First-principles data

With r2SCAN, we obtain for (Mg, Si)-codoped w-AlN with Mg on 16.7% and Si on 16.7% of cation sites (fully relaxed, one Al32Mg8Si8N48 SQS, uniform switching through the layered hexagonal (P6_3/mmc) structure) (remark: the same calculation in r2SCAN+rVV10 missed its lab check; real films switch at far lower fields) a homogeneous-switching coercive field from the path's steepest slope, forward of 34.7 MV/cm and an intrinsic coercive field from the maximum slope of the switching path, backward of 33.9 MV/cm.
Calculations on wurtzite GaN with La on 16.7% of the cation sites ((0001) film at +1% biaxial strain, one quasi-random Ga40La8N48 cell, uniform polarization reversal through the layered hexagonal structure) with r²SCAN+rVV10 (remark: this method missed its lab check; real films switch at far lower fields) yield a homogeneous-switching coercive field from the path's steepest slope, forward of 36.0 MV/cm and an intrinsic coercive field from the maximum slope of the switching path, backward of 36.8 MV/cm.